Simulation summary

r2SCAN with spin–orbit coupling gives conduction electrons in BaMg₂Bi₂ (P3̄m1, trigonal) (remark: The undoped crystal's own electrons and holes change the coefficient by 10 μV/K or more up to 10¹⁸ per cm³ at 600 K and up to 10¹⁹ at 900 K, and the second set's often at heavier doping and lower temperature too. Those values hang on the gap, and on giving electrons and holes the same relaxation time. r2SCAN usually makes a gap too narrow. HSE06 gives these bands a gap of 0.50 eV) a Seebeck coefficient at 300 K (doping 1e+18 per cm³) of -526 μV/K, a Seebeck coefficient at 300 K (doping 1e+19 per cm³) of -330 μV/K, a Seebeck coefficient at 300 K (doping 1e+20 per cm³) of -150 μV/K and a Seebeck coefficient at 300 K (doping 1e+21 per cm³) of -41 μV/K.
r2SCAN with spin–orbit coupling predicts that holes in GeOSe (P21/c) has a Seebeck coefficient at 300 K (doping 1e+18 per cm³) of 655 μV/K, a Seebeck coefficient at 300 K (doping 1e+19 per cm³) of 457 μV/K, a Seebeck coefficient at 300 K (doping 1e+20 per cm³) of 262 μV/K and a Seebeck coefficient at 300 K (doping 1e+21 per cm³) of 89 μV/K.
r2SCAN with spin–orbit coupling predicts that conduction electrons in lanthanum fluoride (LaF₃) (Pmmn, orthorhombic) (remark: The electrons are so heavy that they may hop rather than move in bands, which the calculation assumes) has a Seebeck coefficient at 300 K (doping 1e+18 per cm³) of -730 μV/K, a Seebeck coefficient at 300 K (doping 1e+19 per cm³) of -532 μV/K, a Seebeck coefficient at 300 K (doping 1e+20 per cm³) of -336 μV/K and a Seebeck coefficient at 300 K (doping 1e+21 per cm³) of -155 μV/K.
HSE06 with spin–orbit coupling gives p-type conduction in SrZrSiO₅ (C2/c, monoclinic) a Seebeck coefficient at 300 K (doping 1e+18 per cm³) of 742 μV/K, a Seebeck coefficient at 300 K (doping 1e+19 per cm³) of 544 μV/K, a Seebeck coefficient at 300 K (doping 1e+20 per cm³) of 345 μV/K and a Seebeck coefficient at 300 K (doping 1e+21 per cm³) of 146 μV/K.